CSi₁₁ (No. 156) / DFT (LDA) / V/N: 18 Å^3/atom
Mg3S2Te (P3m1) / DFT (LDA) / average electron effective mass: 0.23 mₑ
YSc₂Al₂N₅ (No. 166) / MACE-MPA-0 (machine-learned potential) / V/N: 11 Å^3/atom
PdAu₇ (No. 65), under uniaxial strain of -3% in the [100] direction / EAM (force field) / V/N: 17 Å^3/atom
HfSnO₄ (No. 13) / rev-vdW-DF2 / theoretical smallest valence-to-conduction band gap at the same k-point: 3.094 eV
GeBi2Te4, sheet / DFT-PBEsol / electron affinity: 4.2 eV
GeBi₂Sb₂S₇ (No. 156) / HSE06@PBE / theoretical VBM–CBM gap: 1.0 eV
GaAlN2 (P3m1), -2% biaxial strain in the (0001) plane / DFT-PBEsol / V/N: 11 Å^3/atom